Simulation summary

| compound | space group | functional | Sommerfeld coefficient γ [mJ/(mol K²)] |
|---|---|---|---|
| CaSr$_2$Ba | P4/mmm | PBEsol with the coupling to phonons | 10.63 |
| Hg$_2$Rh | P4/mmm | PBEsol with the coupling to phonons | 2.55 |
| tungsten monohydride | P6$_3$/mmc | PBEsol with the coupling to phonons | 1.95 |
| Tc$_2$Th | P6$_3$/mmc | PBEsol with the coupling to phonons | 9.39 |